We ran r2SCAN+D3(BJ) on a 2D sheet of nickel diselenide (NiSe$_2$) (P$\bar{3}$m1) (2 ML) and found that its workfunction is 5.14 eV.
When the (100) facet of Co2 Nb2 Rh1 (P4/mbm) (10.1 Å thin film) is calculated with HSEsol, the workfunction is 4.10 eV.
When the (100) surface of HfMoGe (Pnma) (10.4 Å film) is calculated with HISS+SOC, the workfunction is 3.10 eV.
We ran SOGGA on the (10-10) surface of CaAg2In (P63/mmc) (8.2 Å film) and found that its workfunction is 3.41 eV.
When the (001) facet of Ag1 Mg6 Pt5 (P2/m) (6.8 Å thin film) is calculated with HISS, the workfunction is 4.35 eV.
When the (001) surface of Ru2GeSi (P21) (9.5 Å film) is calculated with LDA, the workfunction is 4.85 eV.
We ran PBEsol on a (100)-oriented slab of Bi2 Nb4 Si1 (thickness ≈ 10 Å, indices referred to the ordered cell, Ta substituted for the outermost Nb) and found that its workfunction is 4.41 eV.
When the (111) facet of Pt3 Rh1 (Pm$\bar{3}$m) (9.0 Å thin film) is calculated with HSE06, the workfunction is 5.68 eV.
We ran r2SCAN+SOC on the (100) facet of Cu2 Si1 Te3 (Imm2) (8.4 Å thin film) and found that its workfunction is 4.90 eV.
When the (010) facet of Ge3 Hf1 Pd3 Sc2 (Amm2) (11.6 Å thin film) is calculated with HSE06, the workfunction is 3.58 eV.
We ran PBEsol on the (010) facet of Al5 As2 Sb3 (Cm) (6.3 Å thin film) and found that its workfunction is 5.08 eV.
When the (101) facet of Sb1 Ti3 (I4/mcm) (9.3 Å thin film) is calculated with MS-PBEl, the workfunction is 3.52 eV.
We ran PBEsol on the (110) facet of Be1 Cu1 (Pm$\bar{3}$m) (9.4 Å thin film) and found that its workfunction is 5.22 eV.
We ran HSEsol on a (110)-oriented slab of Fe2 Mn1 Ni2 Pd1 (~7 Å thick, indexed on the ordered crystal's axes) (remark: doubtful) and found that its workfunction is 4.38 eV.
We ran r²SCAN on the (001) facet of Cu3 Pd2 Y2 (C2/m) (11.8 Å thin film) and found that its workfunction is 4.06 eV.
When the (100) surface of TaNb2Ge2 (P4/mbm) (10.2 Å film) is calculated with rev-vdW-DF2, the workfunction is 4.50 eV.
We ran BLYP on an aluminum-on-cobalt substitution (Al$_\text{Co}$) in a sheet of Co1 Pt1 Se4 (1 of 6 replaced) (remark: doubtful) and found that its workfunction is 5.39 eV.
We ran PBEsol on a (110)-oriented slab of La1 Ni3 Zn2 (thickness ≈ 12 Å, indices referred to the ordered cell, Pt substituted for the outermost Ni) and found that its workfunction is 4.02 eV.
We ran r²SCAN on the (100) facet of Ag2 Ca1 Ga1 (Pnma) (3.9 Å thin film) and found that its workfunction is 2.81 eV.
When the (110) surface of Mg4La2AuAg (Amm2) (4.0 Å film) is calculated with WC, the workfunction is 1.89 eV.
We ran HSE06 on the (010) surface of ZrSb (Cmcm) (5.2 Å film) and found that its workfunction is 4.65 eV.
We ran optPBE-vdW on the (10$\bar{1}$0) facet of Al3 La3 Rh1 Sn2 (P$\bar{6}$2m) (12.9 Å thin film) and found that its workfunction is 3.18 eV.
When the (100) surface of Ti3Zn2Ga (Cmmm) (5.9 Å film) is calculated with r²SCAN, the workfunction is 3.98 eV.
We ran r²SCAN on the (010) facet of Co2 Fe3 Mn1 (Cmmm) (6.0 Å thin film) (remark: doubtful) and found that its workfunction is 4.81 eV.
We ran TM on the (110) facet of Mn1 Sn2 Te4 (C2/m) (11.7 Å thin film) and found that its workfunction is 4.65 eV.
When the (10$\bar{1}$0) facet of Au2 In1 Y1 (P6$_3$/mmc) (12.2 Å thin film) is calculated with r2SCAN+SOC, the workfunction is 3.70 eV.
We ran HSE06 on the (100) surface of MoRh2 (Pnma) (9.4 Å film) and found that its workfunction is 4.66 eV.
When the (100) facet of Ni2 Pt1 Ti2 (P4/mbm) (6.7 Å thin film) is calculated with HSE06, the workfunction is 3.82 eV.
When the (100) facet of Ge2 Pd1 Ti2 (P4/mbm) (12.8 Å thin film) is calculated with LDA, the workfunction is 3.96 eV.
We ran PBEsol on the (100) surface of HfRhNiZn (I-4m2) (10.1 Å film) and found that its workfunction is 4.33 eV.
We ran MS-PBEl on the (010) facet of Au4 Mg1 Ti1 (Cmmm) (4.3 Å thin film) and found that its workfunction is 4.64 eV.
When the (010) facet of Al1 Mg2 Pt3 (Cmmm) (18.5 Å thin film) is calculated with PBEsol, the workfunction is 4.56 eV.